Calculated properties

NaCaVF6 in P42nm by r2SCAN+U -> T_CW 0.032 K
Nb2MnRh9 in P4/mmm by r2SCAN meta-GGA -> rigidity modulus 142 GPa, Young's modulus E 358 GPa, Poisson's ratio ν 0.26, mass per unit volume 11.3 g/cm3, bulk modulus B 250 GPa, universal anisotropy factor A_U 0.37
Mg3Pd4Sn2 in P-3m1 by r2SCAN meta-GGA -> imaginary dielectric function ε_2 (interband only) at 0.5 eV 87, imaginary dielectric function ε_2 (interband only) at 0.75 eV 31, imaginary dielectric function ε_2 (interband only) at 1 eV 12, imaginary dielectric function ε_2 (interband only) at 1.25 eV 8.9, imaginary dielectric function ε_2 (interband only) at 1.5 eV 5.5, imaginary dielectric function ε_2 (interband only) at 2 eV 3.7
CeHf7O16 in P1 by r2SCAN meta-GGA -> elastic tensor component C24 0.1 GPa, elastic tensor component C25 12.1 GPa, elastic tensor component C26 -6.1 GPa, elastic tensor component C34 0.4 GPa, elastic tensor component C35 -1.2 GPa, elastic tensor component C36 -14.8 GPa